First-principles data

Calculations on the aqueous conversion of [HfF3(H2O)5]⁺ (dodecahedral, singlet) to [HfF3(H2O)3]⁺ (octahedral, singlet) (any H2O consumed or released counted as liquid water) with PBE0-D3(BJ)/SMD//B3LYP-D4 with no outer waters (remark: not checked against measurements; a structure keeps a stray imaginary mode) yield a standard Gibbs energy change at 25 °C of -12.1 kJ mol⁻¹. Calculations on initially bare amorphous InGaZnO4, after replacing 1.7 O per nm² by S (1.16 nm² cell) with r²SCAN+rVV10 (remark: from a provisional projection; one patch of a glass that a learned potential made) yield a pre-modification mean ICOHP of the back bonds to O that survive, at surface Zn that becomes bonded to 1 added S of -1.80 eV and a back-bond strength as mean ICOHP after modification, intact Zn–O bonds of surface Zn bonded to 1 added S of -1.77 eV. Calculations on Al(N(CH3)2)Cl2 adspecies on the (110) surface of Al/Co-terminated CoAl with RPBE//rev-vdW-DF2 (remark: the same calculation in rev-vdW-DF2 missed its lab check; some starts fell apart, so it may be short-lived) yield an E_ad (negative = bound) of -0.94 eV and a formation energy relative to Al(s), CH4(g), NH3(g), HCl(g) and H2(g) of -0.92 eV. With DFT-PBEsol, we obtain for the band of the antisymmetric deformation of GeH3 bonded to Si (2 modes per cell) at the reacting site after the step GeH4(g) → GeH3* + H* (at two bonded surface atoms (bare Si and bare Si)) on (110)-oriented silicon with hydrogen surface termination outside the reaction site (computational cell 1.3 nm² in area) (remark: not checked against measurements; the product may have lower forms; rough, from few k-points) an infrared intensity per cell, sum of the two in-plane polarizations of 130 km/mol. Calculations on P adatoms on the Si-terminated (011) surface of MnP-type RhSi (axes b < a < c) (slab area 1.58 × 10⁻¹⁴ cm² per cell) with RPBE//rev-vdW-DF2 (remark: not checked against measurements) yield a mean energy of formation per adsorbate from PH3(g) and H2(g) at 0.6 per nm² of -0.57 eV, a mean energy of formation per adsorbate from PH3(g) and H2(g) at 2.5 per nm² of -0.61 eV, a mean energy of formation per adsorbate from PH3(g) and H2(g) at 7.6 per nm² of -0.33 eV, a mean energy of formation per adsorbate from PH3(g) and H2(g) at 10.1 per nm² of -0.32 eV, a mean energy of formation per adsorbate from PH3(g) and H2(g) at 12.6 per nm² of -0.24 eV and a mean energy of formation per adsorbate from PH3(g) and H2(g) at 13.9 per nm² of -0.19 eV. Calculations on the reaction Ru(EtCp)2 → C14H17Ru* + H* (by C-H scission, on the surface's metal atoms; Ru(EtCp)2 = bis(ethylcyclopentadienyl)ruthenium) at a full inhibitor layer of butanal (bound by butanal → C4H7O* + ½ H2; 5.6 per nm²) on clean (100) surface of TiN (lateral cell area 1.78 nm², under 10 Pa of gas) with transition-state theory on optB88-vdW//r²SCAN+rVV10 (remark: not checked against measurements; a higher saddle may lie on the way; an unconfirmed saddle; with estimated vibrations) yield an Arrhenius activation energy of the reaction from the adsorbed state at 250 °C of 3.16 eV, a common logarithm of the forward reaction rate coefficient (per second, from the adsorbed state) at 250 °C of -17.0, a log10(k_−1/s⁻¹) for the reverse step at 250 °C of 10.8 and a log10 of the reaction probability per surface collision at 250 °C of -26.1. Calculations on Ge-substituted Pca2₁ ZrO2, 6.25% of cation sites (stress-free, one Zr30Ge2O64 SQS, homogeneous ferroelectric reversal, oxygen shifting across the cation planes via the Pbcm phase) with DFT-PBEsol (remark: not checked against measurements) yield a barrier height for polarization switching of 143.2 meV per formula unit, an energy of the polarization-reversed state with respect to the starting state, for a fixed dopant arrangement of 0.2 meV per formula unit and a spontaneous polarisation along c, taken as half the switched charge of 75.8 μC/cm2. With DFT-PBEsol, we obtain for Ge in the Mo Σ17 (530)[001] symmetric tilt GB (bcc) (1 solute atom per 0.87 nm²) (remark: only its sign in r2SCAN was checked against measurements) a change in ideal work of separation per segregant atom, Rice-Wang thermodynamic model, segregant remaining at its as-fractured site (negative if embrittling) of -1.47 eV. Calculations on Ir(C2H4)(acac)(ads) → Ir(C2H4)(ads) + acac(ads) on Ir(211) (acac: acetylacetonate) with harmonic transition-state theory on rev-vdW-DF2 (remark: this method missed its lab check on barriers) yield a log10 of the rate constant of the forward reaction in s⁻¹ at 200 °C of 7.9, a log10 of the rate constant of the forward reaction in s⁻¹ at 300 °C of 8.7, a log10 of the rate constant of the forward reaction in s⁻¹ at 400 °C of 9.2 and a log10(k_rev/s⁻¹) at 300 °C, per site at unit coverages of 3.5. Calculations on the reaction O-[C3H9Si]* + HfCl4 → O-HfCl3* + [C3H9Si]Cl at a full inhibitor layer of (dimethylamino)trimethylsilane (bound by SiMe3(NMe2) + H* → SiC3H9* + C2H7N; 3.9 per nm²), less one molecule per cell, on amorphous Ta2O5 surface bearing 4.7 OH groups per nm² (lateral cell area 1.27 nm², under 10 Pa of gas) with transition-state theory on ωB97M-V//r²SCAN+rVV10 (remark: not checked against measurements; one patch of a glass that a learned potential made; the slab has a lower form; with estimated vibrations) yield a log10(net TOF / s⁻¹) at 150 °C, without competing reactions of -12.4, a log10(net TOF / s⁻¹) at 250 °C, without competing reactions of -10.1 and a log10(net TOF / s⁻¹) at 350 °C, without competing reactions of -8.6. Calculations on an intermediate formed when Rh(CH2CHCH2)(CO)2 undergoes gas-phase ligand exchange with AlCl3 to yield RhCl(CO)2 and Al(CH2CHCH2)Cl2 (spin multiplicity 1, containing both the breaking and the forming bonds) with ωB97X-D3(BJ) yield a distance between the Rh and C atoms whose bond is broken in the reaction of 2.26 angstrom, a MBO(Rh–C) for the bond broken during the reaction of 0.77, a distance between the Al and Cl atoms whose bond is broken in the reaction of 2.25 angstrom, a MBO(Al–Cl) for the bond broken during the reaction of 0.69, a d(Rh–Cl) for the bond formed by the reaction of 2.41 angstrom and a bond order (Mayer) of the Rh–Cl bond formed on going from reactants to products of 0.51. With harmonic transition-state theory on optB88-vdW//rev-vdW-DF2, we obtain for the reaction Mo(cyclo[CCHCHCHCHCH])* → Mo* + cyclo[CCHCHCHCHCH]* on Si-terminated hexagonal MoSi2(10-11) (remark: the same calculation in rev-vdW-DF2 missed its lab check on barriers; the saddle has no imaginary mode on a rigid slab) a log10 of the rate constant of the forward reaction in s⁻¹ at 200 °C of -3.3, a log10 of the rate constant of the forward reaction in s⁻¹ at 300 °C of -0.2, a log10 of the rate constant of the forward reaction in s⁻¹ at 400 °C of 1.9 and a log10(k_rev/s⁻¹) at 300 °C, per site at unit coverages of 7.8. With optB88-vdW//rev-vdW-DF2, we obtain for the elementary step CH2CHCHCH2O* + O* → CH2CHCCH2O* + OH* on Ru(10-11) (remark: not checked against measurements) a reaction energy with each species adsorbed separately of 0.12 eV. With DFT-r2SCAN, we obtain for Si substituting for Ni at the Σ3 (111)[1-10] symmetric tilt grain boundary in CsCl-type NiAl (substituting for Ni 1.2 Å from the boundary plane, one solute atom per 0.57 nm²) (remark: not checked against measurements) an E_seg vs. substitutional solute in bulk NiAl (E_seg < 0: segregation favored) of -1.30 eV. With r²SCAN+rVV10, we obtain for CCl4 adsorbed on α-cristobalite SiO2(101) with 4.9 single silanols per nm² (coverage 0.61 per nm², intact) (remark: this method missed its lab check) an energy of adsorption, negative when adsorption is favorable of -0.42 eV. Calculations on V_Rh at the fcc Rh(100) surface (unreconstructed surface, larger 175-site supercell) with DFT-r2SCAN (remark: this method missed its lab check on pure metals' adatoms; may include the magnetism of the slab's underside; uses lower magnetic states in which it wasn't relaxed) yield a migration energy barrier of 0.96 eV. Calculations on an In atom (bonded to 4 O; 2.52 Å from the defect) at interstitial H (charge -1; as H on metal; nearest metals Ga at 1.5 Å, Zn at 2.5 Å, In at 2.5 Å, Ga at 3.0 Å and Zn at 3.4 Å) in amorphous mixed oxide of indium, gallium and zinc in the atomic proportions 1:3:2 with HSE06 on r²SCAN geometries (remark: such values missed their lab check, which had only other elements; a learned potential made the glass; usually not the lowest form at this charge) yield a ¹¹⁵In quadrupole coupling C_Q (eQV_zz/h) of 245 MHz. Calculations on aqueous-phase rupture of the Ti–N linkage in Ti(OH)3-NHTi(OH)3, a molecular model of surface-oxidised titanium nitride, by H2O2 whose O–O bond stays unbroken (3 added explicit waters, c(etchant) = 1 mol/L, via initial addition of the new group to the metal) with LC-ωPBE-D3(BJ)/SMD//B3LYP-D4 (remark: this method missed its lab check; the change with temperature is unreliable; the metal has fewer neighbors than in many solids, so may react far more easily than its film; the metal may hold too few waters; ωB97M-V's barriers on metals are below measured ones; forms with a further bridge, which can be much lower, were left out) yield a log10 of the pseudo-first-order Eyring rate constant per bond in s⁻¹ at 80 °C and 1 mol/L etchant of 5.5. With scalar-relativistic CCSD(T), we obtain for an isolated pair of neutral Ar and Xe atoms (lowest electronic state found, classical scattering by the repulsive part of the potential, by centre-of-mass energy) (remark: the same calculation in r2SCAN missed its lab check on noble gases' repulsion below 80 eV) a momentum-transport cross section for collisions at 100 eV of 5.27 Å², a momentum-transport cross section for collisions at 300 eV of 3.01 Å², a momentum-transport cross section for collisions at 1000 eV of 1.45 Å² and a momentum-transport cross section for collisions at 3000 eV of 0.701 Å². Calculations on an O atom (bonded to 3 In and 1 Zn at 2.17 to 2.38 Å) in amorphous In-Ga-Zn oxide (In:Ga:Zn = 5:1:3) (defect-free, quenched sample 1) with DFT-r2SCAN (remark: such values missed their lab check; a learned potential made the glass) yield a C_Q (e²qQ/h) of ¹⁷O of -2.51 MHz and an EFG asymmetry parameter η of 0.85. With HISS, we obtain for interstitial H near the interface of pseudomorphic Si on Si0.75Ge0.25(001) (8.2 Å into the Si0.75Ge0.25 from interface 1, bonded to 2 Si at charge +1, bonded to 1 Si at charge -1, Fermi level at the VBM of Si0.75Ge0.25, against H2 molecules) (remark: one site in one model; not checked against measurements) a ΔH_f (q = +1) of 0.84 eV, a ΔH_f (q = 0) of 1.83 eV and a ΔH_f (q = -1) of 2.39 eV. Calculations on bis(ethylcyclopentadienyl)ruthenium adsorbed on a full inhibitor layer of acetylacetone (enol) (bound by Hacac → C5H7O2* + ½ H2; 2.7 per nm²), less one molecule per cell, on clean Co(0001) surface (lateral cell area 1.47 nm², under 10 Pa of gas) with transition-state theory on rev-vdW-DF2//r²SCAN+rVV10 (remark: not checked against measurements; with estimated vibrations) yield a log10 of the equilibrium fractional coverage of the molecular (non-dissociated) precursor state at 250 °C, ignoring its reactions of -7.1. With optB88-vdW//rev-vdW-DF2, we obtain for SiCl2F2/PtSi(011), Si-terminated, axes b < a < c (remark: the same calculation in rev-vdW-DF2 missed its lab check) an E_ad (negative = bound) of -0.44 eV and a formation energy relative to HF(g), SiH4(g), HCl(g) and H2(g) of -4.72 eV. Calculations on the reaction S(surface) + 1/2 F2(g) → F(surface) + 1/2 S2(g) on monolayer MoS2 with 2.9 S per nm² replaced by F (periodic surface cell, 1.40 nm² in area) with HSE06//r²SCAN+rVV10 (remark: not checked against measurements) yield an avg. reaction energy, zero to current coverage of 0.17 eV.